B-type Y2O3, at T = 300 K by r²SCAN → Λ_median of heat-carrying phonons 29 nm, median group velocity vg of the heat carriers 3.6 km s⁻¹, thermal-conductivity-weighted median phonon lifetime 7.7 ps
BaSr3O4 in Pm-3m, at 300 K by r²SCAN → Λ_median of heat-carrying phonons 23 nm, median group velocity vg of the heat carriers 2.9 km s⁻¹, thermal-conductivity-weighted median phonon lifetime 8.7 ps